First-principles data

Compound, Space group, Case, Method, Remark, Net spin moment of the cell [μB], Largest spin moment on one atom [μB]
hexagonal BN, "P-6m2, hexagonal", "C substitutional on N (C_N) (site 1 of 2), 12.5% C doping", r2SCAN+rVV10, -, 1, 0.221
2H-MoSe2, -, "neutral Mo-site vacancy (V_Mo), +3.6% biaxial strain in the (0001) plane, 24-atom supercell", rev-vdW-DF2, doubtful, 0.335, 0.079
InS, P-6m2, "neutral S-on-In antisite (site 1 of 2), 32-atom cell", PBEsol+D3(BJ), "doubtful: the moment doesn't fit the electron count, so bands are partly filled on this k-mesh", 0.542, 0.290
ferroelectric LiTaO3, -, "neutral Li antisite on the Ta site (Li_Ta), 40-atom supercell", PBE, doubtful, 4, 0.789
InGa3TeSe3, P3m1, "Sb substituting for Te, 1 in 4", PBE+D3(BJ), "doubtful: the moment doesn't fit the electron count, so bands are partly filled on this k-mesh", 0.667, 0.146
orthorhombic HInO2, "Pmn21, orthorhombic", "neutral In-site vacancy (V_In), 32-atom supercell", PBEsol, -, 3, 0.558
rhombohedral ordered Mg0.8Zn0.2O, "R-3m, rhombohedral", "neutral Mg-site vacancy (V_Mg) (site 1 of 2), 40-atom supercell", LDA, -, 1.999, 0.277
Si2CO6, C2, "N substituting for O (site 1 of 3), 16.7% N", LDA, -, 1, 0.519
otavite (CdCO3), "R-3c, rhombohedral", "B substitutional on C (B_C), 25% B doping", PBE+D3, doubtful, 0.440, 0.113
Ga4Se3S, P3m1, "neutral Ga-on-Se antisite (site 1 of 3), 32-atom cell", PBE+D3(BJ), "doubtful: the moment doesn't fit the electron count, so bands are partly filled on this k-mesh", 0.556, 0.070
rhombohedral ordered ZnSe0.5Te0.5, "R3m, rhombohedral", "neutral Zn antisite on the Se site (Zn_Se), 28-atom supercell", r²SCAN, -, 2, 0.245
triclinic BiSbSTe2, "P1, triclinic", "neutral Bi-site vacancy (V_Bi) (next to 3 S and 3 Te), 30-atom supercell", LDA, doubtful, 0.000, 0.000